DFT results

Calculations on Ag at an interstitial site (Agᵢ) in 4H-SiC (net spin 0 μB at charge +1 and 1 μB at charge 0) with r2SCAN (remark: one charge is never the lowest (negative U)) yield a mass-weighted displacement ΔQ between the charge states (+1/0) of 8.49 amu^½ Å and a largest displacement of an atom between the charge states (+1/0) of 0.77 Å. With HSE06, we obtain for Se at the O position (Se_O) in monoclinic HfO₂ (P2₁/c, No. 14) (on the O site with 4 Hf neighbours at a mean 2.20 Å, net spin 0 μB at charge +6 and 1 μB at charge +5, in a metastable form at charge +6) (remark: it has rearranged away from the named sites; one charge is never the lowest (negative U); an unsure charge correction) a mass-weighted displacement ΔQ between the charge states (+6/+5) of 9.08 amu^½ Å and a largest displacement of an atom between the charge states (+6/+5) of 0.71 Å. Calculations on Cu at an interstitial site (Cuᵢ) in α-quartz SiO₂ (net spin 1 μB at charge +2 and 0 μB at charge +1, in a metastable form at charge +1) with HSE06 yield a mass-weighted displacement ΔQ between the charge states (+2/+1) of 3.96 amu^½ Å and a largest displacement of an atom between the charge states (+2/+1) of 0.40 Å. Calculations on Ge at the Si position complexed with a vacancy on the N sublattice (Ge_Si–V_N) in β-Si₃N₄ (P6₃/m, No. 176) (on the N site with 3 Si neighbours at a mean 1.74 Å, net spin 1 μB at charge -2 and 0 μB at charge -3, in a metastable form at charge -2) with HSE06 (remark: it has rearranged away from the named sites) yield a mass-weighted displacement ΔQ between the charge states (-2/-3) of 2.59 amu^½ Å and a largest displacement of an atom between the charge states (-2/-3) of 0.26 Å. With HSE06, we obtain for an O vacancy near the interface of amorphous SiO2 on amorphous InGaZnO4 (4.1 Å into the amorphous SiO2 from interface 1, at a site bonded to 2 Si) (remark: one site in one model; one charge is only metastable; not converged with the cell's size; this method missed its lab check; includes rebonding) a mass-weighted displacement ΔQ between the charge states (+2/0) of 17.1 amu^½ Å. Calculations on H interstitial near the amorphous HfO₂/amorphous Al₂O₃ interface (0.8 Å into the amorphous Al2O3 from interface 2, bonded to 1 O at charge +1, bonded to 2 Hf at charge -1) with HSE06 (remark: one site in one model; not converged with the cell's size; its depth differs with its charge; this method missed its lab check; includes rebonding) yield a mass-weighted displacement ΔQ between the charge states (+1/-1) of 19.7 amu^½ Å. Calculations on interstitial Ir in wurtzite GaN (P63mc) (net spin 0 μB at charge +1 and 1 μB at charge 0) with HSE06 yield a mass-weighted displacement ΔQ between the charge states (+1/0) of 8.31 amu^½ Å and a largest displacement of an atom between the charge states (+1/0) of 0.50 Å. Calculations on Cd at the Al position (Cd_Al) in 2H-AlN (net spin 2 μB at charge +1 and 1 μB at charge 0) with HSE06 yield a mass-weighted displacement ΔQ between the charge states (+1/0) of 1.11 amu^½ Å and a largest displacement of an atom between the charge states (+1/0) of 0.08 Å. With DD-r2SCAN, we obtain for substitutional Sn complexed with the vacancy (Sn_Si–V_Si) in diamond cubic Si (net spin 1 μB at charge -1 and 0 μB at charge -2) (remark: it has rearranged away from the named sites) a mass-weighted displacement ΔQ between the charge states (-1/-2) of 0.81 amu^½ Å and a largest displacement of an atom between the charge states (-1/-2) of 0.05 Å. Calculations on Te at the O position (Te_O) in monoclinic ZrO₂ (on the O site with 3 Zr neighbours at a mean 2.09 Å, net spin 1 μB at charge +1 and 0 μB at charge 0) with DD-r2SCAN (remark: it has rearranged away from the named sites; one charge is never the lowest (negative U)) yield a mass-weighted displacement ΔQ between the charge states (+1/0) of 3.55 amu^½ Å and a largest displacement of an atom between the charge states (+1/0) of 0.22 Å. Calculations on the vacancy complexed with H at an interstitial site (V_Ge–Hᵢ) in diamond-cubic Ge (Fd3̄m, No. 227) (net spin 1 μB at charge -2 and 0 μB at charge -3) with HSE06 (remark: less sure for a partly filled level) yield a mass-weighted displacement ΔQ between the charge states (-2/-3) of 1.56 amu^½ Å and a largest displacement of an atom between the charge states (-2/-3) of 0.06 Å. With DD-r2SCAN, we obtain for Y at the Hf position (Y_Hf) in ordered Hf₀.₅Zr₀.₅O₂ (Pc, No. 7) (net spin 1 μB at charge 0 and 0 μB at charge -1) (remark: the same atoms are lower as another defect) a mass-weighted displacement ΔQ between the charge states (0/-1) of 3.24 amu^½ Å and a largest displacement of an atom between the charge states (0/-1) of 0.16 Å. Calculations on O interstitial near the amorphous HfO₂/amorphous SiO₂ interface (1.8 Å into the amorphous HfO2 from interface 2, bonded to 4 Hf at charge +2, bonded to 2 Hf + 1 Si at charge -2) with HSE06 (remark: one site in one model; a metastable level; includes a wider rearrangement of the stack; the defect moves or rebonds away from this site; not converged with the cell's size; this method missed its lab check; includes rebonding) yield a mass-weighted displacement ΔQ between the charge states (0/-1) of 22.7 amu^½ Å. With HSE06, we obtain for Ag on Ga's site in InGaZnO4 (P2/m) (with its cations ordered, net spin 1 μB at charge +1 and 0 μB at charge 0) a mass-weighted displacement ΔQ between the charge states (+1/0) of 3.67 amu^½ Å and a largest displacement of an atom between the charge states (+1/0) of 0.22 Å. Calculations on Ga at the P position (Ga_P) in ZB InP (net spin 3 μB at charge +1 and 2 μB at charge 0) with DD-r2SCAN (remark: the same atoms are lower as another defect; the spin is unsure) yield a mass-weighted displacement ΔQ between the charge states (+1/0) of 3.15 amu^½ Å and a largest displacement of an atom between the charge states (+1/0) of 0.12 Å. With HISS, we obtain for As at the O position (As_O) in beta-Ga₂O₃ (on the O site with 4 Ga neighbours at a mean 2.01 Å, net spin 1 μB at charge +4 and 0 μB at charge +3) (remark: it has rearranged away from the named sites; one charge is never the lowest (negative U); an unsure charge correction) a mass-weighted displacement ΔQ between the charge states (+4/+3) of 6.72 amu^½ Å and a largest displacement of an atom between the charge states (+4/+3) of 0.70 Å. With DD-r2SCAN, we obtain for Mn at an interstitial site (Mnᵢ) in zinc-blende Si₀.₅Ge₀.₅ (an ordered alloy, net spin 4 μB at charge +1 and 3 μB at charge 0) (remark: the spin is unsure) a mass-weighted displacement ΔQ between the charge states (+1/0) of 1.69 amu^½ Å and a largest displacement of an atom between the charge states (+1/0) of 0.09 Å. Calculations on Re at the Ga position (Re_Ga) in cubic GaAs (net spin 1 μB at charge +1 and 0 μB at charge 0) with HSE06 yield a mass-weighted displacement ΔQ between the charge states (+1/0) of 1.04 amu^½ Å and a largest displacement of an atom between the charge states (+1/0) of 0.04 Å.